Calculated properties

CuGeNO (Pmc21), (010) surface, 13.5 Å film
functional: SOGGA
ionization energy: 5.38 eV